formula  case  functional  remark  molecular adsorption energy (negative if bound) [eV]
amorphous RuO2 film on Ru(0001) bearing 3.8 OH/nm² (model of the native oxide on Ru)  HfCl4 adsorbed on a full inhibitor layer of acetylacetone (enol) (bound by Hacac + OH* → C5H7O2* + H2O; 2.5 per nm²), less one molecule per cell,, 1.57 nm² cell  rev-vdW-DF2//r2SCAN+rVV10  not checked against measurements; its electronic state is in doubt; one patch of a glass that a learned potential made  -1.67
OH-terminated amorphous SiO2 (4.1 OH nm⁻²)  butylamine adsorbed, 1.45 nm² cell  HSE06-D3(BJ)//r2SCAN+rVV10  not checked against measurements; one patch of a glass that a learned potential made; the slab has a lower form  -1.35
TiN (100), bare  H2 adsorbed on a full inhibitor layer of acetylacetone (enol) (bound by Hacac → C5H7O2* + ½ H2; 3.4 per nm²), 1.78 nm² cell  r2SCAN+rVV10  this method missed its lab check on layers' densities and losses  -0.23
hydroxylated wurtzite ZnO(0001) (5.6 bridging OH/nm²)  MoO2Cl2 adsorbed, 1.08 nm² cell  r2SCAN+rVV10  not checked against measurements; includes a rearrangement of the surface; the polar slab has an unscreened field  -3.62